hydroxylated monoclinic HfO2(-111), with 2.3 terminal OH and 2.3 bridging OH per nm², band of the bend of OH bonded to two Hf (the higher in wavenumber of 2 such; 2 modes per cell) at the reacting site before the step O-H* + SiH3(NSi2H6) → O-SiH3* + disilazane, 1.3 nm² cell by r2SCAN+rVV10 (remark: such values missed their lab check in r2SCAN+rVV10) → min. harmonic freq. in the band 1081 cm-1, highest harmonic normal-mode frequency within the band 1089 cm-1
Ru(0001), with a quarter layer of O in hcp hollows (2×2), band of the antisymmetric deformation of CH3 bonded to N (mixed with the umbrella of CH3 bonded to N; the higher in wavenumber of 2 such; 15 modes per cell) at the reacting site after the step Ti(NMe2)4 → Ti(NMe2)3* + NMe2*, 1.0 nm² cell by r2SCAN+rVV10 (remark: such values missed their lab check in r2SCAN+rVV10; the product may have lower forms) → min. harmonic freq. in the band 1416 cm-1, highest harmonic normal-mode frequency within the band 1508 cm-1
bare Ge(100), with buckled dimers (p(2×2)), band of the rock of CH3 bonded to N (mixed with the antisymmetric N-C stretch of CH3 bonded to N; the 3rd highest in wavenumber of 3 such; 7 modes per cell) at the reacting site after the step Hf(NMe2)4 → Hf(NMe2)3* + NMe2*, 1.3 nm² cell by r2SCAN+rVV10 (remark: the product may have lower forms) → min. harmonic freq. in the band 1064 cm-1, highest harmonic normal-mode frequency within the band 1102 cm-1
SiO<sub>2</sub>(101) (α-cristobalite, 4.9 single silanols/nm²), band of the bend of OH bonded to Si (mixed with the Si-O stretch of OH bonded to Si; motion of the slab's own bonds; the lower in wavenumber of 2 such; 2 modes per cell) at the reacting site after the step O-SiMe3* + MoO2Cl2 → O-MoO2Cl* + SiMe3Cl (earlier: SiMe3(NMe2) binds at O-H and loses NMe2 as HNMe2), supercell cross-section 1.6 nm² by r2SCAN+rVV10 (remark: such values missed their lab check in r2SCAN+rVV10; the product may have lower forms; less sure, as it couples to atoms that were held) → min. harmonic freq. in the band 857 cm-1, highest harmonic normal-mode frequency within the band 885 cm-1, harmonic wavenumber for polarization perpendicular to the surface 884 cm-1, ν̃_harm for in-plane polarised light 861 cm-1
AlN(10-10), with one OH on each top Al and one H on each top N, band of the Al-O stretch of OH bonded to Al (mixed with the bend of OH bonded to Al; motion of the slab's own bonds; 4 modes per cell) at the reacting site before the step O-H* + HfCl4 → O-HfCl3* + HCl, 0.9 nm² cell by r2SCAN+rVV10 → min. harmonic freq. in the band 758 cm-1, highest harmonic normal-mode frequency within the band 793 cm-1
Ir(111) with no preadsorbed species, band of the torsion of CH3 bonded to N (4 modes per cell) at the reacting site after the step Hf(NMe2)4 → Hf(NMe2)3* + NMe2*, supercell cross-section 1.0 nm² by r2SCAN+rVV10 (remark: such values missed their lab check in r2SCAN+rVV10; the product may have lower forms) → min. harmonic freq. in the band 307 cm-1, highest harmonic normal-mode frequency within the band 357 cm-1
H-saturated Si<sub>0.5</sub>Ge<sub>0.5</sub>(100)-(2×1) with one H per dimerized surface atom, band of the N-C stretch of CH2 bonded to C and N (mixed with the N-C stretch of CH3 bonded to N; the higher in wavenumber of 2 such; 3 modes per cell) at the reacting site after the step Si-H* + Hf(NEtMe)4 → Si-Hf(NEtMe)3* + HNEtMe, supercell cross-section 1.2 nm² by r2SCAN+rVV10 (remark: one random arrangement of the alloy; the product may have lower forms) → min. harmonic freq. in the band 1176 cm-1, highest harmonic normal-mode frequency within the band 1184 cm-1
otherwise H-saturated Si(110) surface, band of the symmetric Sn-Cl stretch of Cl bonded to Sn (mixed with the motion of the slab's own bonds; 2 modes per cell) at the reacting site after the step SnCl4(g) → SnCl3* + Cl* (at two bonded surface atoms (bare Si and bare Si)), supercell cross-section 1.3 nm² by r2SCAN+rVV10 (remark: the product may have lower forms; less sure, as it couples to atoms that were held) → min. harmonic freq. in the band 335 cm-1, highest harmonic normal-mode frequency within the band 370 cm-1, harmonic wavenumber for polarization perpendicular to the surface 347 cm-1, ν̃_harm for in-plane polarised light 357 cm-1
(001) facet of monoclinic ZrO<sub>2</sub> hydroxylated to 7.5 bridging OH sites per nm², band of the bend of OH bonded to two Zr (the highest in wavenumber of 3 such; 3 modes per cell) at the reacting site before the step O-H* + MoO2Cl2 → O-MoO2Cl* + HCl, supercell cross-section 1.1 nm² by r2SCAN+rVV10 (remark: such values missed their lab check in r2SCAN+rVV10) → min. harmonic freq. in the band 1032 cm-1, highest harmonic normal-mode frequency within the band 1036 cm-1
bare hexagonal La2O3(0001), band of the La-O stretch of O bonded to La and Mo (mixed with the antisymmetric La-O stretch of O bonded to three La and Mo; the lower in wavenumber of 2 such; 2 modes per cell) at the reacting site after the step MoO2Cl2 → MoO2Cl* + Cl*, 1.2 nm² cell by r2SCAN+rVV10 (remark: such values missed their lab check in r2SCAN+rVV10; the product may have lower forms) → min. harmonic freq. in the band 318 cm-1, highest harmonic normal-mode frequency within the band 326 cm-1
otherwise clean Si0.25Ge0.75(001)-2×1, band of the Si-H stretch of SiH bonded to two Ge and Si (2 modes per cell) at the reacting site before the step H* + H* → H2(g) (at the two atoms of one dimer (Si-H and Si-H)), supercell cross-section 2.5 nm² by r2SCAN+rVV10 → min. harmonic freq. in the band 2157 cm-1, highest harmonic normal-mode frequency within the band 2169 cm-1, harmonic wavenumber for polarization perpendicular to the surface 2166 cm-1, ν̃_harm for in-plane polarised light 2161 cm-1
amorphous InGaZnO<sub>4</sub> surface carrying 6.9 × 10¹⁴ OH/cm², band of the rock of CH3 bonded to C (the 2nd highest in wavenumber of 3 such; 2 modes per cell) at the reacting site before the step O-SiH2(NHtBu)* + H2O → O-SiH2(OH)* + tBuNH2 (earlier: SiH2(NHtBu)2 binds at O-H and loses NHtBu as tBuNH2), supercell cross-section 1.2 nm² by r2SCAN+rVV10 (remark: such values missed their lab check in r2SCAN+rVV10; one small patch, and a learned potential made the glass) → min. harmonic freq. in the band 1047 cm-1, highest harmonic normal-mode frequency within the band 1059 cm-1
Mo(110) with no preadsorbed species, band of the skeletal bend at CH bonded to two C and three Mo (the 2nd highest in wavenumber of 5 such; 2 modes per cell) at the reacting site after the step Pt(MeCp)Me3 → Pt(MeCp)Me2* + Me*, supercell cross-section 1.1 nm² by r2SCAN+rVV10 (remark: such values missed their lab check in r2SCAN+rVV10; other bonds also changed, which the equation doesn't show; the product may have lower forms) → min. harmonic freq. in the band 537 cm-1, highest harmonic normal-mode frequency within the band 564 cm-1
bixbyite Y<sub>2</sub>O<sub>3</sub>(111) hydroxylated to 3.1 bridging OH groups per nm², band of the antisymmetric deformation of CH3 bonded to Si (6 modes per cell) at the reacting site after the step O-H* + SiMe3(NMe2) → O-SiMe3* + HNMe2, supercell cross-section 1.9 nm² by r2SCAN+rVV10 (remark: such values missed their lab check in r2SCAN+rVV10; the product may have lower forms) → min. harmonic freq. in the band 1438 cm-1, highest harmonic normal-mode frequency within the band 1484 cm-1
β-Si<sub>3</sub>N<sub>4</sub>(0001) (NH<sub>2</sub>: 6.0 nm⁻², NH: 6.0 nm⁻²), band of the rock of NH2 bonded to Si (mixed with the motion of the slab's own bonds; 7 modes per cell) at the reacting site before the step N-H* + MoF6 → N-MoF5* + HF, supercell cross-section 1.5 nm² by r2SCAN+rVV10 (remark: such values missed their lab check in r2SCAN+rVV10; other bonds also changed, which the equation doesn't show) → min. harmonic freq. in the band 869 cm-1, highest harmonic normal-mode frequency within the band 910 cm-1, harmonic wavenumber for polarization perpendicular to the surface 901 cm-1, ν̃_harm for in-plane polarised light 876 cm-1
Al(111) with no preadsorbed species, band of the antisymmetric deformation of CH3 bonded to C (5 modes per cell) at the reacting site after the step Ru(dmbd)(CO)3 → Ru(dmbd)(CO)2* + CO* (dmbd = 2,3-dimethylbutadiene), supercell cross-section 1.1 nm² by r2SCAN+rVV10 (remark: such values missed their lab check in r2SCAN+rVV10; the product may have lower forms) → min. harmonic freq. in the band 1436 cm-1, highest harmonic normal-mode frequency within the band 1497 cm-1